First-principles data

Ba₂SrSO₆ (#225)
functional: DFT-PBEsol
bulk elastic modulus: 126 GPa

Zn₃InSnSe₂ (#166)
functional: PET-OMat-S (machine-learned potential)
bulk elastic modulus: 50 GPa

LaYGeSe (R3m)
functional: PET-MAD-S 1.6 (machine-learned potential)
bulk elastic modulus: 58 GPa

Nb₂Pd₃ (#71)
functional: DFT-PBEsol
bulk elastic modulus: 217 GPa

ordered Zn₀.₅Cd₀.₅Sb₂ (#7)
functional: DFT (LDA)
bulk elastic modulus: 45 GPa

Lu2Ni2Te (P-6m2)
functional: PET-OMat-S (machine-learned potential)
bulk elastic modulus: 85 GPa

CuV₂Te₄ (#12)
functional: MACE-MPA-0 (machine-learned potential)
bulk elastic modulus: 48 GPa

Ta3Ru (Fm-3m)
functional: DFT (r2SCAN)
bulk elastic modulus: 239 GPa

SnTiSSe₃ (#156)
functional: rVV10
bulk elastic modulus: 37 GPa

ordered GaAs₀.₂Sb₀.₈ (#160)
functional: PET-OMAD-S (machine-learned potential)
bulk elastic modulus: 51 GPa

Ga₄BP₅ (#119)
functional: PET-MAD-S 1.6 (machine-learned potential)
bulk elastic modulus: 92 GPa

Ca₂CdSnN (#123)
functional: MACE-MPA-0 (machine-learned potential)
bulk elastic modulus: 54 GPa

ordered Mg₀.₄Cd₀.₂Hg₀.₂Zn₀.₂Te (#8)
functional: DFT (r2SCAN)
bulk elastic modulus: 40 GPa

Zn₂Hg₄TeSe₅ (#8)
functional: SevenNet-0 (machine-learned potential)
bulk elastic modulus: 43 GPa

LaSF (P4/nmm)
functional: PET-OMAD-S (machine-learned potential)
bulk elastic modulus: 82 GPa

TaPt2 (I4/mmm)
functional: DFT-PBEsol
bulk elastic modulus: 277 GPa

Cu₂MgSiS₄ (#7)
functional: PET-OMat-S (machine-learned potential)
bulk elastic modulus: 73 GPa

HfScAu8Zn2 (P-1)
functional: DFT-PBEsol
bulk elastic modulus: 149 GPa

Pb₃SiGe₄ (#38)
functional: PET-MAD-S 1.6 (machine-learned potential)
bulk elastic modulus: 49 GPa

AuCuInGaTe₄ (#82)
functional: DFT-PBEsol
bulk elastic modulus: 53 GPa

PbSi₉ (#44)
functional: PET-OMAD-S (machine-learned potential)
bulk elastic modulus: 78 GPa

Zr4AgZn3 (P4/mmm)
functional: PET-OMat-S (machine-learned potential)
bulk elastic modulus: 103 GPa

MgTiPtCu (#216)
functional: EAM (force field)
bulk elastic modulus: 125 GPa

ZrPtRuZn (#216)
functional: PET-OMat-S (machine-learned potential)
bulk elastic modulus: 176 GPa

ZrPdNiSi2 (I-4m2)
functional: SevenNet-0 (machine-learned potential)
bulk elastic modulus: 177 GPa

Ta2VB4 (Immm)
functional: DFT-PBEsol
bulk elastic modulus: 297 GPa

LaNiRuSn2 (I-4m2)
functional: HSE12s
bulk elastic modulus: 106 GPa

Nb₃V₃C₂N₄ (#156)
functional: DFT-PBEsol
bulk elastic modulus: 308 GPa

Sr₂Cu (#58)
functional: HISS
bulk elastic modulus: 17 GPa

AlInGa₄PAs₅ (#25)
functional: PET-MAD-S 1.6 (machine-learned potential)
bulk elastic modulus: 65 GPa

MgPbSe₂ (#164)
functional: optB88-vdW
bulk elastic modulus: 52 GPa

Ta₃Zr₅ (#123)
functional: DFT-PBEsol
bulk elastic modulus: 120 GPa